DFT results

| Compound | Space group | Case | Theory | Remark | Theoretical max. energy gap near E_F [eV] |
|---|---|---|---|---|---|
| SbBrCl3 | P1 | tellurium atom occupying a bromine lattice site (site 1 of 2), 1/6 substitution | r2SCANh | doubtful | 1.821 |